Compound & Space group & System & Theory & Remark & Result \\
\hline
bare Ru(0001) slab & - & reaction Hf(NEtMe)4 → C12H31HfN4* + H* (by C-H scission; Hf(NEtMe)4 = tetrakis(ethylmethylamido)hafnium) at a full inhibitor layer of 3-hexyne (bound by hexyne → C6H9* + ½ H2; 3.2 per nm²), less one molecule per cell,, cell footprint 1.57 nm², gas pressure set to 10 Pa & transition-state theory on r²SCAN+rVV10 & not checked against measurements; a product has no bond to the surface, and might desorb; an unconfirmed saddle; assumes that the H is carried off; with estimated vibrations & log10(net TOF / s⁻¹) at 150 °C, without competing reactions -7.8; log10(net TOF / s⁻¹) at 250 °C, without competing reactions -7.7; log10(net TOF / s⁻¹) at 350 °C, without competing reactions -7.5 \\
interstitial H near the interface of HfO2 on Si(001) & - & 3.7 Å into the Si from interface 1, the upper (001) face of Si against HfO2, bonded to 2 Si at charge +1, bonded to 1 Si at charge -1 & HSE06 & one site in one model; its depth differs with its charge; this method missed its lab check; includes rebonding & mass-weighted displacement ΔQ between charge states +1 and -1 6.9 amu^½ Å \\
hydroxylated ($\bar{1}$11) surface of monoclinic ZrO$_2$, bearing 4.5 bridging OH groups per square nanometre & - & reaction O-H* + GaMe3 → O-GaMe2* + CH4 (first ligand exchange), A = 1.33 nm² per surface cell & RPBE//r²SCAN+rVV10 & r2SCAN+rVV10 missed its lab check on barriers & ΔE‡ (from the adsorbed state) 1.24 eV; E$_{TS}$ − E(separated reactants) 1.21 eV; reverse reaction barrier relative to the adsorbed product state 1.15 eV \\
amorphous In-Zn oxide (In:Zn = 1:1) & - & O atom (of a hydroxyl; neighbours In at 2.24 Å (which has 5 O), In at 2.31 Å (5 O), In at 2.52 Å (6 O); H at 0.971 Å; 0.97 Å from the defect) at interstitial H (charge -1; as a hydroxyl; nearest metals In at 2.7 Å, In at 2.7 Å, In at 2.9 Å, In at 3.1 Å and Zn at 3.1 Å) & LAK ΔSCF on r²SCAN geometries & a learned potential made the glass; it may ionize in a larger cell; metals trap two of the electrons, and in HSE06 such forms are almost never as stable as charge +1; includes a lasting rearrangement of the glass; without the cell's charged background, about 0.2 eV higher per unit of positive charge & E$_B$(O 1s) − ⟨E$_B$(O 1s, defect-free film)⟩ 1.54 eV \\
an isolated pair of neutral Co and Ba atoms & - & lowest electronic state found, head-on collision, by centre-of-mass energy & scalar-relativistic CCSD(T) & not checked against measurements; less sure, as one determinant describes the pair poorly & closest-approach distance at 1 eV 1.915 Å \\
diamond-cubic Ge & Fd-3m & interstitial F next to interstitial O, at the measured lattice, charge -1, atom: O with 2 Ge at 1.79 to 1.80 Å, part of the defect & HSE06 ΔSCF on r²SCAN geometries & such values missed their lab check; one k-point can split like atoms by about 0.3 eV & O 1s core-level shift with respect to the oxygen interstitial in the 0 charge state -0.34 eV \\
alpha-quartz SiO2 & P3221 & F on O's site next to a vacancy of Si, in its lowest form at each charge & HSE06 & depends on the cell's size; not checked against measurements & lowest principal value of the elastic dipole tensor for q = -1, E$_F$ = E$_{VBM}$ (positive = expansive) -16.0 eV; P$_2$ (principal elastic dipole components ordered P$_1$ ≤ P$_2$ ≤ P$_3$, positive = expansive), q = -1, E$_F$ = E$_{VBM}$ 4.6 eV; highest elastic dipole principal value for the defect with charge -1, Fermi level at the top of the valence band (expansion positive) 8.2 eV \\
unimolecular decomposition of the free MoO$_2$Cl cation to Cl + MoO$_2$⁺ & - & - & ωB97M-V//ωB97X-D3(BJ) & not checked against measurements & 0 K dissociation energy 3.73 eV \\
tetragonal NbAl$_3$ (niobium trialuminide) & I4/mmm & F in an interstitial position, lowest-energy site, F coordinated by 2 Al and 1 Nb, F from HF with H$_2$ as by-product & RPBE on rescaled r²SCAN geometries & not checked against measurements & heat of solution without zero-point correction 2.49 eV; E$_{sol}$ incl. r2SCAN ZPE 2.45 eV \\
cubic IrAl & Pm$\bar{3}$m & freestanding 1.12-nm-thick (111)-oriented thin film, 13 atomic planes, top and bottom surfaces terminated by aluminum & PBEsol on rescaled r²SCAN geometries & not checked against measurements & formation energy per atom relative to the bulk compound at 0 K (chemical potential of excess atoms taken from aluminum metal) 0.230 eV per atom; surface energy per nominal area at 0 K (excess atoms referenced to Al metal) 1.55 J m⁻² \\
an O vacancy near the interface of amorphous Al2O3 on amorphous InGaZn4O7 & - & 0.2 Å into the amorphous InGaZn4O7 from interface 2, at a site bonded to 1 Al + 1 In + 1 Zn & HSE06 & one site in one model; one charge is only metastable; the glass itself may hold the carrier; a lower structure may be missing; this method missed its lab check; includes rebonding & vertical trap level E$_T$ − E$_V$(a-InGaZn$_4$O$_7$) for charge +1 → +2 1.74 eV; reorganization energy in the final charge state, q = +1 → +2 0.97 eV; mass-weighted displacement ΔQ between charge states +2 and +1 4.6 amu^½ Å \\
gas-phase reaction WF6 + SiCl(OSiH3)3 → WClF5 + SiF(OSiH3)3 & - & second reactant: a molecular model of a chloride; surface modeled: silica & ωB97M-V//ωB97X-D3(BJ) & not checked against measurements & H(products) − H(reactants) at 298 K -8.5 kJ/mol; Gibbs free energy of the products relative to the reactants at 100 °C and 1 bar -7.4 kJ/mol; Gibbs free energy of the products relative to the reactants at 200 °C and 1 bar -7.6 kJ/mol; Gibbs free energy of the products relative to the reactants at 300 °C and 1 bar -7.8 kJ/mol; Gibbs free energy of the products relative to the reactants at 400 °C and 1 bar -8.1 kJ/mol \\
amorphous InGaZnO4 with 6.9 OH per nm² & - & C atom (in CH3Ga; bonded to 3 H and Ga) of the adsorbed product of the step O-H* + O-GaMe2* → (O)2GaMe* + CH4 (earlier: GaMe3 binds at O-H and loses Me as CH4), coverage 0.86 per nm² & HSE06 ΔSCF on r²SCAN+rVV10 geometries & not checked against measurements; one small patch, and a learned potential made the glass; the surface is metastable, as it has a lower form; the product may have lower forms & C 1s XPS chemical shift vs. gas-phase Ga(CH3)3 (C bonded to 3 H and Ga) -0.42 eV \\
aqueous cleavage of the Si-Ge bond of Si(OSiH3)(GeH3)2-GeH3 (a cluster model of SiGe under its native oxide) by F⁻ & - & 3 additional explicit waters, etchant concentration 1 mol/L, associative mechanism, alternative to the lowest-energy path located & r²SCAN-D4/SMD//B3LYP-D4 & this method missed its lab check; rough, as a constrained structure stands in for a saddle; ωB97M-V's barriers for Ge and SiGe are far above those from measured etch rates & overall free-energy barrier ΔG‡ (25 °C, largest climb from the reactants or any earlier minimum) 64.9 kJ/mol \\
W(NtBu)2(NMe2)2 adsorbed on Si(110), with one H on each top Si atom & - & coverage 0.60 per nm², intact & HSE06-D3//r²SCAN+rVV10 & not checked against measurements & E$_{ad}$ (negative values indicate attraction to the surface) -0.80 eV \\
lone Hf atom on a substrate-free pristine 1H-WS$_2$ single layer & - & - & r²SCAN+rVV10 & not checked against measurements; a trap on the path costs more to leave; assumes that the spin changes freely & permeation barrier across the sheet, referenced to the landing site 3.27 eV \\